1. Sr3Ca2YAlSn5O18 [P3], (0001) surface: r²SCAN surface energy 0.81 J/m2
2. HgCdTe$_2$ [F-43m], (110) surface plane: r²SCAN+rVV10 surface energy 0.32 J/m2
3. Pd$_2$AgSi$_3$Sb$_2$P$_6$ [I-42m], (111) surface plane: PBEsol surface energy 0.88 J/m2
4. Mg$_5$In$_2$Ga [I4/mcm], (321) surface plane: r²SCAN surface energy 0.64 J/m2
5. thallium(I) fluoride (TlF) [Fm-3m], (311) surface plane: r²SCAN+rVV10 (remark: perhaps lowered by a distortion) surface energy 0.21 J/m2
6. SrIF$_5$ [Cm], (010) surface plane: r²SCAN surface energy 0.65 J/m2
7. Nd$_3$MoCr$_2$B$_{12}$ [C2/m], (110) surface plane: r²SCAN surface energy 2.44 J/m2
8. SnGeO4 [I41/a], (001) surface: r²SCAN surface energy 0.82 J/m2